Simulation summary

- Sr2Pd3AsP2 in #71, neutral V_Sr center (next to 4 As, 2 P and 8 Pd), vs. pure elements, 32 atoms/cell: rev-vdW-DF2 (remark: doubtful: it includes the strain energy of another functional's geometry) E_f 3.9 eV
- MgRuNiGa in #216, neutral Ni_Ga center, vs. pure elements, 32 atoms/cell: r2SCAN+rVV10 (remark: doubtful: it includes the strain energy of another functional's geometry) E_f 2.0 eV
- Ga8P3As2Sb3 in #156, neutral P_i center, vs. pure elements, 48 atoms/cell: PET-OMat-S (machine-learned potential) E_f 1.8 eV
- Ca2CoPt3Si4 in #115, neutral Co_Pt center (5-fold site), vs. pure elements, 30 atoms/cell: MACE-MPA-0 (machine-learned potential) E_f 0.9 eV
- LaRhGa3 in #107, neutral Rh_Ga center (5-fold site), vs. pure elements, 25 atoms/cell: r2SCAN meta-GGA E_f -0.1 eV
- CaCu3Sn4O12 in #204, neutral V_Sn center, vs. pure elements, 40 atoms/cell: r2SCAN+D3(BJ)-ATM E_f 8.3 eV
- MnCr2GeSe6 in #146, neutral Xe_i center, vs. pure elements, 30 atoms/cell: optPBE-vdW (remark: doubtful: it includes the strain energy of another functional's geometry) E_f 4.7 eV
- Y2Sc2O in #123, neutral V_Sc center (14-fold site), vs. pure elements, 30 atoms/cell: r2SCAN+rVV10 E_f 2.9 eV
- Ti2WNi in Fm-3m, neutral Ti vacancy, 32-atom cell, from the pure elements: DFT (PBEsol) E_f 4.1 eV
- Pd2Ni12Ge7 in #174, neutral V_Ge center (site 3 of 3), vs. pure elements, 42 atoms/cell: DFT (PBEsol) E_f 2.7 eV
- La2AuAl6Ge4 in #166, neutral Al_Au center, vs. pure elements, 52 atoms/cell: r2SCAN+D3(BJ)-ATM (remark: doubtful) E_f 2.7 eV
- GeSi5 in #187, neutral O_i center, Si-rich case, periodic cell with 48 atoms: HSE06 hybrid DFT E_f -2.5 eV
- ScPd14Zn in #123, neutral B_i center, vs. pure elements, 32 atoms/cell: r2SCAN meta-GGA E_f -1.0 eV
- InGaN2 in #38, neutral V_Ga center (site 1 of 2), vs. pure elements, 32 atoms/cell: PET-OMat-S+D3(BJ) (machine-learned potential) E_f 7.1 eV
- La3GeSe2 in #71, neutral La_i center, vs. pure elements, 30 atoms/cell: rev-vdW-DF2 (remark: doubtful: it includes the strain energy of another functional's geometry) E_f 4.4 eV
- YSc3In2N6 in #164, neutral V_N center (next to 3 In and 3 Sc), vs. pure elements, 36 atoms/cell: SevenNet-l3i5 (machine-learned potential) E_f 1.8 eV
- CdHg3ZnSe5 in #44, neutral Zn_Hg center (site 1 of 3), vs. pure elements, 30 atoms/cell: DFT-LDA (remark: doubtful: it includes the strain energy of another functional's geometry) E_f -0.7 eV
- Sc3ZnN in #74, neutral V_Sc center (13-fold site), vs. pure elements, 30 atoms/cell: PET-OMat-S (machine-learned potential) E_f 2.6 eV
- ScFeAl5 in #123, neutral Sc_Al center (12-fold site), vs. pure elements, 28 atoms/cell: DFT-LDA (remark: doubtful: it includes the strain energy of another functional's geometry) E_f 1.0 eV
- PdTe4 in #2, neutral V_Pd center, Pd-rich case, periodic cell with 30 atoms: r2SCAN+D3(BJ) (remark: doubtful: it includes the strain energy of another functional's geometry) E_f 1.7 eV
- MnNi14As in #123, neutral Mn_Ni center (site 2 of 5), vs. pure elements, 32 atoms/cell: PET-OMat-S (machine-learned potential) E_f -0.5 eV
- Pd5HgAs in #123, neutral Hg_i center, vs. pure elements, 28 atoms/cell: DFT (PBEsol) E_f 1.5 eV
- RbAuC2 in #123, neutral Rb_i center, vs. pure elements, 32 atoms/cell: DFT (PBEsol) E_f -0.2 eV
- Sc4InAlN6 in #6, neutral V_Sc center (site 1 of 4), vs. pure elements, 24 atoms/cell: PET-MAD-S 1.6+D3(BJ) (machine-learned potential) E_f 10.0 eV
- Sr2CaPt6PdB2 in #2, neutral V_Sr center, vs. pure elements, 36 atoms/cell: PET-MAD-S 1.6 (machine-learned potential) E_f 2.2 eV
- Ti12InSn3 in #47, neutral V_Ti center (site 4 of 5), vs. pure elements, 32 atoms/cell: HSE06 hybrid DFT (remark: doubtful: it includes the strain energy of another functional's geometry) E_f 1.5 eV
- K2CdN12 in #12, neutral O_i center, vs. pure elements, 45 atoms/cell: r2SCAN meta-GGA (remark: doubtful: it includes the strain energy of another functional's geometry) E_f -0.1 eV
- Hg3S2Se in #8, neutral V_Hg center (next to 2 S and 2 Se), vs. pure elements, 36 atoms/cell: DFT-LDA (remark: doubtful: it includes the strain energy of another functional's geometry) E_f 2.6 eV
- Ba2GaSnP in #2, neutral V_Ga center, vs. pure elements, 30 atoms/cell: HSE06 hybrid DFT (remark: doubtful: it includes the strain energy of another functional's geometry) E_f 1.4 eV
- Mg3Cd2Zn2O7 in #8, neutral V_Mg center (site 1 of 3), vs. pure elements, 42 atoms/cell: DFT (PBEsol) E_f 8.4 eV
- Sc6AlN7 in #148, neutral V_Sc center, vs. pure elements, 28 atoms/cell: DFT (PBEsol) E_f 9.5 eV
- BeCdHgTe3 in Cm, neutral Be vacancy, 36-atom cell, from the pure elements: HSE06 hybrid DFT (remark: doubtful: it includes the strain energy of another functional's geometry) E_f 2.5 eV